Calculated properties

With rVV10, we obtain for GaCl2I (C2/m) (at 6 GPa) (remark: doubtful: it relaxed to a cell whose proportions differ from the given one's by over 8%) a cell volume per atom of 26 Å³ per atom.